DFT results

Co3Mo2NiPt2 (I-4m2) by HSE06 => average DOS within approximately ±0.2 eV of the Fermi level 0.480 states/eV per atom, near-EF spin polarization 34.67 %, maximum local spin moment 1.945 μB
WZr4 (I4/m), on the lattice of Ta4W by r²SCAN => average DOS within approximately ±0.2 eV of the Fermi level 1.031 states/eV per atom
O2Sb (I41/amd) by WC => average DOS within approximately ±0.2 eV of the Fermi level 0.242 states/eV per atom
GeMn4Si3Sr2 (Amm2), at 4 GPa by GGA-PBEsol => average DOS within approximately ±0.2 eV of the Fermi level 0.611 states/eV per atom, near-EF spin polarization -30.31 %, maximum local spin moment 1.940 μB
AsINi2 (R3m), at 1 GPa by r²SCAN+rVV10 => average DOS within approximately ±0.2 eV of the Fermi level 1.053 states/eV per atom, ⟨vF⟩ 2.738 10⁵ m/s
AuNi2Te6 (P-31m) by HISS+SOC => average DOS within approximately ±0.2 eV of the Fermi level 0.440 states/eV per atom
Cu2Au2In3Sn (Pmm2) by SOGGA => average DOS within approximately ±0.2 eV of the Fermi level 0.294 states/eV per atom
Al2Cu2PtRh (Fmm2) by HSEsol+SOC => average DOS within approximately ±0.2 eV of the Fermi level 0.357 states/eV per atom